{"formula": "B2 PdSc", "case": "single-crystalline, (111) top surface, in-plane current with I ⟂ [10-1], specularity parameter p = 0 at all surfaces", "xc": "r²SCAN + a Boltzmann size-effect model", "remark": "not checked against measurements; its bulk resistivity comes from a calculation that missed its lab check", "electrical resistivity at T = 295 K for a square cross-section interconnect line with 5 nm width [uOhm cm]": 27.5, "electrical resistivity at T = 295 K for a square cross-section interconnect line with 10 nm width [uOhm cm]": 18.4, "electrical resistivity at T = 295 K for a square cross-section interconnect line with 20 nm width [uOhm cm]": 14.1}
{"formula": "5-layer stack of MoS2 in AbA CaC AbA BaB AcA stacking", "case": "sites labeled bottom to top, uppercase for anions and lowercase for cations", "xc": "rev-vdW-DF2", "remark": "not checked against measurements", "calculated energy band gap [eV]": 0.94}
{"formula": "scission of CH3CH2CH2* into CH3CHCH2* and H* on the (011) face of IrSi terminated by Si (axes b < a < c)", "xc": "RPBE//rev-vdW-DF2", "forward barrier Ea,fwd, referenced to the adsorbed reactant [eV]": 1.16}
{"formula": "MoP", "sg": "P-6m2, #187", "case": "freestanding 1.12 nm thick membrane with (10-10) surface orientation, made, 8-atomic-layer slab, asymmetric termination, ordered Cl adsorption on the P-terminated top side at a coverage of 9.7 × 10¹⁴ atoms/cm²", "xc": "PBEsol on rescaled r²SCAN geometries", "N(EF) per atom of the conductor [states/(eV atom)]": 0.546}
{"formula": "a 6-atom Ir cluster on bare GaN(10-10)", "case": "unreacted with the surface", "xc": "HSE06+D3(BJ)//r²SCAN+rVV10", "remark": "the same calculation in r2SCAN+rVV10 missed its lab check; a larger cell may hold a lower, longer shape; rests on an intact structure that is metastable against reacting with the surface; the program warned about an electronic state; the flat form isn't level", "energy of the heaped or upright form less the flat-lying form [eV]": 0.30}
{"formula": "excess Co atom in non-crystalline TiO2", "case": "in the +2 charge state, mean over the most stable site of each cell", "xc": "DFT-r2SCAN", "remark": "a learned potential made the glass", "Bader effective charge of Co, positive for electron loss [e]": 1.42, "N↑ − N↓ [Bohr magnetons]": 3}
{"formula": "Ag_4 on α-cristobalite SiO2(101) with 4.9 F/nm²", "case": "without surface reaction", "xc": "r²SCAN+rVV10", "remark": "this method missed its lab check", "energy of the heaped or upright form less the flat-lying form [eV]": 0.03}
{"formula": "amorphous gallium zinc oxide with an atomic Ga:Zn ratio of 1:1", "case": "O atom (bonded to 1 Ga and 3 Zn; 3.80 Å from the defect) at an O vacancy (charge +2; the missing O was bonded to 1 Ga and 3 Zn; nearest metals Ga at 2.5 Å, Zn at 2.6 Å, Zn at 2.7 Å, Zn at 2.8 Å and Ga at 3.6 Å)", "xc": "DFT-r2SCAN", "remark": "such values missed their lab check; a learned potential made the glass; includes a lasting rearrangement of the glass", "nuclear quadrupole coupling constant C_Q of ¹⁷O [MHz]": 4.22, "quadrupolar asymmetry parameter ηQ": 0.87}
{"formula": "gas-phase dissociative ionization e⁻ + dmp → CH2NMe2⁺ + C2H4 + 2 e⁻", "case": "parent molecule: 3-dimethylaminopropyl radical", "xc": "CCSD(T)//ωB97X-D3(BJ)", "remark": "not checked against measurements", "thermochemical threshold at 0 K [eV]": 6.06}
{"formula": "the reaction CH3C(CH2)CHC(CH3)CH2O* → CH3C(CH)CHC(CH3)CH2O* + H* on Ru(10-11)", "xc": "r²SCAN+rVV10//rev-vdW-DF2", "remark": "not checked against measurements", "energy of reaction with all species adsorbed separately [eV]": -0.61}
{"formula": "amorphous In-Zn oxide (In:Zn = 1:3)", "case": "O atom (bonded to 1 In and 3 Zn; 3.23 Å from the defect) at an O vacancy holding two H (charge +2; as one H on metal and a hydroxyl; the missing O was bonded to 2 In and 2 Zn; nearest metals Zn at 1.8 Å, Zn at 2.3 Å, In at 2.5 Å, In at 2.6 Å and Zn at 2.8 Å)", "xc": "DFT-r2SCAN", "remark": "such values missed their lab check; a learned potential made the glass", "nuclear quadrupole coupling constant C_Q of ¹⁷O [MHz]": -1.77, "quadrupolar asymmetry parameter ηQ": 0.40}
{"formula": "Mo adatom on a free-standing 1H-MoS2 monolayer with a single top-side S vacancy, biaxially stretched by 6%", "case": "binding site reached from above the sheet", "xc": "r²SCAN+rVV10", "Bader effective charge of Mo, positive for electron loss [e]": 0.52, "local magnetic moment on the Mo atom from Hirshfeld partitioning [Bohr magnetons]": 2.44, "N↑ − N↓ [Bohr magnetons]": 2, "shortest Mo-Mo distance [Å]": 2.56}
{"formula": "interstitial O at the Σ5 (210)[001] symmetric tilt grain boundary in CsCl-type NiAl", "case": "1.36 solute atoms per nm²", "xc": "DFT-r2SCAN", "minimum O-Al distance [Å]": 1.87, "Bader charge of the O solute [e]": -1.87, "expansion normal to the boundary relative to the clean boundary [Å]": 0.09}
{"formula": "amorphous InGaZnO4 with 6.9 OH per nm²", "case": "Al atom (in AlClHO; bonded to O and Cl, and to 2 O of the surface) of the adsorbed product of the step O-AlCl2* + H2O → O-AlCl(OH)* + HCl (earlier: AlCl3 monomer binds at O-H and loses Cl as HCl), coverage 0.86 per nm²", "xc": "HSE06 ΔSCF on r²SCAN+rVV10 geometries", "remark": "not checked against measurements; one small patch, and a learned potential made the glass; the surface is metastable, as it has a lower form; the product may have lower forms", "ΔBE(Al 2p3/2) vs. gas-phase AlCl3 (reference Al bonded to 3 Cl) [eV]": -4.10}
{"formula": "clean Mo(110)", "case": "reaction Mo(MeCp)(CO)2(NO) → O* + C8H7MoNO2* (Mo(MeCp)(CO)2(NO) = dicarbonyl(methylcyclopentadienyl)(nitrosyl)molybdenum) at a full inhibitor layer of acetylacetone (enol) (bound by Hacac → C5H7O2* + ½ H2; 3.3 per nm²), surface cell area 1.54 nm²", "xc": "r²SCAN+rVV10", "remark": "not checked against measurements; a higher saddle may lie on the way; the inhibitors move aside, over an unknown barrier", "apparent activation energy relative to the separated reactants [eV]": 1.47, "Ea from the adsorbed state [eV]": 2.12, "ΔE‡ shift of the TS level by the inhibitor (inhibited − uninhibited, best site on each) [eV]": 8.25}
{"formula": "isolated neutral Be–Ba atom pair", "case": "head-on impact, CM-frame energies, lowest electronic state obtained", "xc": "scalar-relativistic CCSD(T)", "remark": "not checked against measurements", "r_min at 1 eV [Å]": 2.497, "r_min at 30 eV [Å]": 1.196, "r_min at 100 eV [Å]": 0.862, "r_min at 300 eV [Å]": 0.607, "r_min at 1000 eV [Å]": 0.385, "r_min at 3000 eV [Å]": 0.2388}
{"formula": "outward diffusion of B at the Ru/Si-terminated CsCl-type RuSi(110) surface", "case": "1.4 at./nm² of B, subsurface-to-surface migration between the most stable sites, starting depth up to 2.15 Å", "xc": "r²SCAN+rVV10 on rescaled rev-vdW-DF2 geometries", "remark": "not checked against measurements; a host atom moved far off its site", "energy barrier for the entire pathway, neglecting zero-point vibrational energy [eV]": 0.01}
{"formula": "RhAl(110) in the CsCl structure with 8.0 × 10^14 H atoms/cm², deposited at random and then annealed", "case": "average of 2 samples, 100 Å² surface supercell", "xc": "LAK + Boltzmann transport", "remark": "the same calculation in r2SCAN missed its lab check on pure metals; a wider cell would probably scatter more", "surface diffuseness 1 − p (0 = fully specular)": 0.422, "excess resistivity × film thickness per surface, thick-film limit, mean over current directions [μΩ cm nm]": 12.35, "surface-scattering contribution to the resistivity–thickness product per surface, thick-film limit, current along [001] [μΩ cm nm]": 15.15, "surface-scattering contribution to the resistivity–thickness product per surface, thick-film limit, current along [1-10] [μΩ cm nm]": 9.65}
{"formula": "single Al interstitial in amorphous SiOₓ, x = 1.75", "case": "charge state +3, EF at midgap, averaged over the lowest-energy site of each cell", "xc": "r²SCAN+rVV10 on r²SCAN geometries", "remark": "not checked against measurements; the glass is a bond-switching model", "solution energy referenced to bulk Al [eV]": 5.96, "solution energy relative to a free Al atom [eV]": 2.22}
{"formula": "second intermediate in the aqueous cleavage of the Si-N bond of Si(OH)3-NHCH3 (a cluster model of SiCN) by water (helped by H3PO4)", "case": "3 further explicit waters, etchant at 1 mol/L, associative path; at this point: adduct", "xc": "ωB97M-V/SMD//B3LYP-D4", "Wiberg bond index of the Si–N bond to the leaving group": 0.42, "intrinsic atomic orbital (IAO) charge on the Si center [e]": 1.85, "q_IAO(leaving N) [e]": -0.61}
{"formula": "Σ5 (310)[001] symmetric tilt GB in CsCl-type RuAl with Mn on Al sites", "case": "number of solute atoms per unit GB area = 3.55 nm⁻²", "xc": "PBEsol + Landauer transport", "remark": "the same calculation in r2SCAN missed its lab check on pure metals' clean boundaries; what a magnetic solute adds depends strongly on the functional; may not be converged", "added area-specific resistance vs. the undoped boundary [fΩ m²]": 0, "resistance-area product [fΩ m²]": 2.24, "mean electron reflection probability [%]": 74.6, "Landauer conductance per unit area [×10¹⁵ S/m²]": 0.3330}
{"formula": "gas-phase reaction SiMe3(NEtMe) → SiMe2(NEtMe) + Me", "xc": "ωB97M(2)//PBE0-D3(BJ)", "bond strength as the dissociation enthalpy at T = 298 K [kJ/mol]": 384.3}
{"formula": "CH2CHCHC adsorbed on Al-terminated Al3Ti(110)", "xc": "optB88-vdW//rev-vdW-DF2", "remark": "the same calculation in rev-vdW-DF2 missed its lab check", "reaction energy of formation from gaseous CH4 and gaseous H2 [eV]": 4.20}
{"formula": "clean ZnO(10-10) surface (wurtzite, B4)", "case": "reaction HfCl3* → HfCl2* + Cl* (further dissociation; following HfCl4 → HfCl3* + Cl*; the grafted Hf is bonded to three O of the surface), 1.34 nm² supercell", "xc": "rev-vdW-DF2//r²SCAN+rVV10", "remark": "not checked against measurements", "forward reaction barrier, Ea,fwd [eV]": 0.15, "activation energy of the reverse reaction [eV]": 0.52}
{"formula": "rutile GeO2", "sg": "P42/mnm, #136", "case": "Al(Ge) defect, lowest-energy structure taken separately for each charge", "xc": "DFT-r2SCAN", "remark": "not checked against measurements", "minimum principal component of the elastic dipole tensor, charge state -1, Fermi level at the valence band maximum (positive for expansion) [eV]": -2.2, "middle principal elastic dipole moment at charge -1, Fermi level at VBM (sign convention: positive expands the crystal) [eV]": -0.9, "maximum eigenvalue of the elastic dipole tensor Pij for q = -1 and EF = E_VBM (positive = expansive) [eV]": 2.0}
{"formula": "bare TiC(100)", "case": "reaction MoCl5 → MoCl4* + Cl*, 1.21 nm² cell", "xc": "r²SCAN+rVV10", "remark": "this method missed its lab check on barriers", "Ea from the adsorbed state [eV]": 1.05, "apparent activation energy relative to the separated reactants [eV]": -3.32}
{"formula": "a-SiBCN containing 8 at.% H (Si28B24N54C8H10 cell)", "case": "one CO molecule, lowest-energy solute site in one amorphous cell, centred 3.14 Å from the nearest atom of the solute-free host, minimum solute–host separation r(O–H) = 2.79 Å", "xc": "r²SCAN+rVV10", "remark": "not checked against measurements; the glass is a bond-switching model; for the intact gas, which may also react with the glass", "incorporation energy E_inc (free-gas reference, negative means bound) [eV]": -0.43, "ZPE correction to E_sol [eV]": 0.03}
{"formula": "w-GaN:Sc with Sc at 33.3% of cation sites, filling adjacent (0001) cation layers successively", "case": "unstrained single-domain Ga32Sc16N48 supercell", "xc": "DFT-HSE06", "remark": "the same calculation in r2SCAN+rVV10 missed its lab check", "piezo coefficient d33 [pm/V]": 5.1, "piezo coefficient d31 [pm/V]": -2.2, "piezo coefficient d15 [pm/V]": -5.4, "d33,f piezo coefficient of a clamped thin film (c-axis direction) [pm/V]": 3.34}
{"formula": "gaseous SiMe3(iBu)", "case": "name: isobutyltrimethylsilane", "xc": "ωB97X-D3(BJ)", "Hirshfeld atomic charge of Si [e]": 0.38, "charge per CH3 ligand (Hirshfeld) [e]": -0.10, "Hirshfeld charge on the isobutyl ligand [e]": -0.08}
{"formula": "SiCl4/C54-TiSi2(001), clean surface", "case": "coverage 0.64 per nm², reacted: split into SiCl3 (on Si and Ti) and Cl (on Ti), 1 Si-Cl bond opened", "xc": "optB88-vdW", "remark": "not checked against measurements; the thin slab distorts; the surface is metastable, as it has a lower form; other products may be lower", "reactive adsorption energy from the gas (negative if exothermic) [eV]": -2.94}
{"formula": "cyclo[C(CHCH3)CHCHCHCH] adsorbed on Ir(111) precovered with 5.8 O per nm²", "case": "supercell area of 1.03 nm²", "xc": "optB88-vdW//rev-vdW-DF2", "remark": "the same calculation in rev-vdW-DF2 missed its lab check on clean surfaces", "adsorption energy (negative values indicate binding) [eV]": -2.98, "ΔE_ads relative to the clean surface (positive = weaker adsorption) [eV]": 0.50}
{"formula": "aqueous SiH2(NH2)-NHSiH3 + H2O reaction (Si–N cleavage, cluster model of hydrogen-rich nitride or polysilazane)", "case": "pure water, 3 explicit water molecules added, via the associative pathway", "xc": "LC-ωPBE-D3(BJ)/SMD//B3LYP-D4", "remark": "this method missed its lab check; in ωB97M-V/SMD it lies below a neighboring minimum, so is no barrier from that side", "free energy of the H-transfer transition state TS3 relative to the isolated reactants at 25 °C [kJ/mol]": 16.1}